First-principles data

[LAK on r2SCAN geometries] amorphous GaZnO_x (Ga/Zn = 1/1), Zn atom (bonded to 4 O at 1.93 to 2.00 Å), quenched sample no. 1, free of defects (remark: such values missed their lab check; a learned potential made the glass; the sign means little, as η is near 1): ⁶⁷Zn C_Q = 7.3 MHz
[r²SCAN] silicon (Fd-3m), ordered substitutional alloy with Se occupying 1/16 of the Si sites, electrically neutral F-43m cell of Si₁₅Se, shear loading along [11-2] on (111), fully relaxed apart from the imposed shear (remark: not checked against measurements; earlier instabilities weren't tested): ideal shear strength τ_max (first peak of true stress vs. strain) = 7.44 GPa, engineering shear strain at peak shear stress = 35 %, ideal shear strength change (τ_alloy − τ_host)/τ_host = -21.4 %
[harmonic transition-state theory on optB88-vdW//rev-vdW-DF2] RhCl(CO)₂* + Al* → Rh(CO)₂* + AlCl* step on the (111) surface of Rh (remark: the same calculation in rev-vdW-DF2 missed its lab check on barriers; the saddle is only one stage's, and another may be higher; DFT didn't follow the whole path): log₁₀(k_1/s⁻¹), forward step, per site with θ = 1 for each adsorbed reactant, T = 200 °C = 10.8, log₁₀(k_1/s⁻¹), forward step, per site with θ = 1 for each adsorbed reactant, T = 300 °C = 11.1, log₁₀(k_1/s⁻¹), forward step, per site with θ = 1 for each adsorbed reactant, T = 400 °C = 11.4, base-10 logarithm of the per-site reverse rate constant in s⁻¹ at 300 °C and unit coverages = 4.4
[r²SCAN] alpha-quartz SiO2 (P3221), F on O's site next to a vacancy of O, charge 0, C1 symmetry: F–Si bond length at the defect = 1.586 angstrom, total spin magnetic moment = 1 μ_B
[r2SCAN ΔSCF] amorphous InGaZnO_x (In/Ga/Zn molar ratio 10/1/1), In atom (with a share of the trapped electrons; neighbours O at 2.06, 2.14 and 2.19 Å; nearest metal In at 3.07 Å; 3.76 Å from the defect) at interstitial H (charge -1; as a hydroxyl; nearest metals In at 2.6 Å, In at 2.7 Å, In at 2.7 Å, In at 2.8 Å and In at 2.9 Å) (remark: not checked against measurements; a learned potential made the glass; it may ionize in a larger cell; metals trap two of the electrons, and in HSE06 such forms are almost never as stable as charge +1; without the cell's charged background, about 0.2 eV higher per unit of positive charge): In 3d core-level shift (CLS) from the mean In binding energy in the pristine film = -0.31 eV
[RPBE] unsaturated bond on a Ga atom bonded to three N atoms, close to the interface of SiO₂ on the polar faces of GaN, 0.7 Å into the GaN from interface 1, the Ga face, (0001), of GaN against SiO2, total charge 0, reaction: among the atoms of Ga• + HF, a step that breaks N-Ga, Ga-F and O-H and forms Ga-H, Ga-F and Ga-O (remark: one path at one site in one model; a more direct path may be much lower; more than one step, with one saddle converged; not checked against measurements): forward energy barrier = 1.94 eV, reverse barrier = 0.52 eV
[RPBE//r2SCAN+rVV10] Cl-covered Mo(110) (5.4 Cl atoms per nm² on the terrace), etch step *MoO2 + *Cl → MoO2Cl(g) (the Mo is an adatom, and takes Cl from the terrace), 1.12 nm² slab cell (remark: not checked against measurements; the initial surface has a lower form; the product is barely a minimum): ΔE_rxn before desorption of the products = 0.19 eV
[CCSD(T)//ωB97X-D3(BJ)] gas-phase dissociative electron attachment e⁻ + iPrCpH → C7H9⁻ (SMILES C[CH]C1=CC=CC1) + CH3, parent molecule: 1-isopropylcyclopentadiene (remark: not checked against measurements): thermochemical reaction threshold ΔE(0 K) = 2.41 eV
[r2SCAN+rVV10] amorphous Si₃N₄ functionalized with NH₂ (4.3/nm²) and NH (4.3/nm²), etch step (*N)3SiF + HF(g) + NH3(g) → (*N)2SiF2 + *NH + NH3(g) (HF breaking the Si-N back bond, with NH3 as the proton's relay), reacting Si: initial d(Si-F) = 1.60 Å, d(Si-N) = 1.73, 1.76, 1.78 Å, 1.73 Å bond broken, 1.16 nm² supercell (remark: this method missed its lab check on barriers; a higher saddle may lie on the way; its edge-sharing tetrahedra may be unusually reactive; one patch of a glass that a learned potential made; one site of one small amorphous model; other bonds change too; the surface is metastable, as it has a lower form): energy barrier from the adsorbed reactants to the transition state = 1.29 eV, transition-state energy relative to the separated reactants = -0.29 eV, reverse energy barrier ΔE‡ relative to an intermediate = 0.77 eV, overall E_a (max. rise from any state to a later one, incl. desorption) = 1.29 eV
[ωB97M-V//ωB97X-D3(BJ)] gaseous OsMe4, name: tetramethylosmium: ground-state multiplicity = 1
[PBE0-D3(BJ)/SMD//B3LYP-D4] the aqueous cleavage of the Si-N bond of Si(OH)3-N(SiH3)2 (a cluster model of silicon nitride) by water (helped by H2SO4), 3 further explicit waters, etchant at 1 mol/L, its parts already together, associative path (remark: this method missed its lab check): Gibbs free energy of the reactant complex relative to the separated reactants at 25 °C = 9.2 kJ mol⁻¹, ΔG of TS1 for Si-O bond formation at 25 °C with respect to the separate reactants = 55.4 kJ mol⁻¹, free-energy difference at 25 °C (first intermediate, an adduct, minus separated reactants) = 41.8 kJ mol⁻¹, relative Gibbs energy of TS2 (hydrogen transfer, 25 °C, separated reactants as zero) = 46.9 kJ mol⁻¹, relative free energy at 25 °C of the adduct formed as the second intermediate, with the sum of the isolated reactants set to zero = 49.0 kJ mol⁻¹, ΔG‡ for Si-N bond cleavage via TS3 measured from the separated reactants at 25 °C = 51.0 kJ mol⁻¹
[r²SCAN] amorphous InGaZnO_x (In/Ga/Zn molar ratio 2/1/1), O atom (bonded to 4 In; 3.36 Å from the defect) at interstitial H (charge -1; as a hydroxyl; nearest metals Zn at 2.4 Å, Ga at 2.9 Å, In at 2.9 Å, In at 2.9 Å and In at 3.0 Å) (remark: such values missed their lab check; a learned potential made the glass; it may ionize in a larger cell; metals trap two of the electrons, and in HSE06 such forms are almost never as stable as charge +1): ¹⁷O quadrupolar coupling constant C_Q = 2.07 MHz, asymmetry parameter η of the electric field gradient tensor = 0.70